{"formula": "polar o-phase (Pca21) ZrO2 (010) film with 4 layers of metal ions and vacuum on both sides", "case": "polar axis along c, 2 H2O adsorbed on each surface per 27 Å² cell", "xc": "r²SCAN+rVV10", "remark": "this method missed its lab check; the bare film is only metastable; it may have no barrier to the lower form; only metastable", "adsorption energy per H2O relative to the bare film (negative if favorable) [eV]": -1.843}